First-principles data

Li6O6Re [P-1] / DFT (r2SCAN) / net magnetic moment μ: 0.1 Bohr magnetons per atom
O6RuTe2 [P21/c] / DFT (r2SCAN) / net magnetic moment μ: 0.0 Bohr magnetons per atom
Fe5Ni3 [Fmmm] / DFT (r2SCAN) / net magnetic moment μ: 2.0 Bohr magnetons per atom; vs experiment: Fe0.625Ni0.375 (alloy): saturation moment per atom 1.914 μB (2 K, mean moment, mainly fcc)
ZrTiSb [P4/nmm] / DFT (r2SCAN) / net magnetic moment μ: 0.0 Bohr magnetons per atom
USb2 (uranium diantimonide) [P4/nmm] / r²SCAN+rVV10 / net magnetic moment μ: 0.0 Bohr magnetons per atom
FeNi5V2 [Pbam] / DFT (r2SCAN) / net magnetic moment μ: 0.0 Bohr magnetons per atom
IrO9Sc2Sr3 [P-3m1] / DFT (r2SCAN) / net magnetic moment μ: 0.0 Bohr magnetons per atom
LuCrO4 [I4122] / r²SCAN+U / net magnetic moment μ: 0.2 Bohr magnetons per atom
Ba3PaTi2O9 [P-3m1] / DFT (r2SCAN) / net magnetic moment μ: 0.1 Bohr magnetons per atom
Ag2FePd4 [R-3m] / DFT (r2SCAN) / net magnetic moment μ: 0.0 Bohr magnetons per atom
NSe3Ti3 [P21/m] / DFT (r2SCAN) / net magnetic moment μ: 0.0 Bohr magnetons per atom
LiO6PtY2 [P21/c] / DFT (r2SCAN) / net magnetic moment μ: 0.0 Bohr magnetons per atom
Ag2Br9CeK3 [P-3m1] / r²SCAN+rVV10 / net magnetic moment μ: 0.0 Bohr magnetons per atom
Sc3PtZn [Cmcm] / DFT (r2SCAN) / net magnetic moment μ: 0.0 Bohr magnetons per atom
La3Ti4O12 [Pnma] / r²SCAN+U / net magnetic moment μ: 0.1 Bohr magnetons per atom
Ba3Nb2O9Zr [P-3m1] / DFT (r2SCAN) / net magnetic moment μ: 0.0 Bohr magnetons per atom